DFT results

Formula; System; Functional; Remark; Result
Mo(PhMe)2 adsorbed on Mo(110); -; RPBE//rev-vdW-DF2; the same calculation in rev-vdW-DF2 missed its lab check; "adsorption energy E_ads (negative = bound) 0.04 eV; formation energy (reference species: Mo(s), CH4(g), H2(g)) 17.25 eV"
SiMe3Cl adsorbed on hydroxylated monoclinic HfO2(-111), with 2.3 terminal OH and 2.3 bridging OH per nm²; coverage 0.76 per nm², intact; r2SCAN+rVV10; "not checked against measurements; at best metastable, as a reacted form is lower in r2SCAN+rVV10"; adsorption energy (negative if bound) -0.85 eV
bis(N,N'-diisopropylacetamidinato)magnesium adsorbed on α-cristobalite SiO2(101) with 4.9 single silanols per nm²; coverage 0.61 per nm², intact; rev-vdW-DF2//r2SCAN+rVV10; "the same calculation in r2SCAN+rVV10 missed its lab check; at best metastable, as a reacted form is lower in r2SCAN+rVV10"; adsorption energy (negative if bound) -1.39 eV
HfCp2Cl2 adsorbed on hydroxylated monoclinic ZrO2(-111), with 4.5 bridging OH per nm²; non-dissociative adsorption, θ = 0.75 nm⁻²; rev-vdW-DF2//r2SCAN+rVV10; "not checked against measurements; partly dissociated, with a bond stretched by over 18%; at best metastable, as a reacted form is lower in r2SCAN+rVV10; a bond of the surface opens"; adsorption energy (negative if bound) -1.20 eV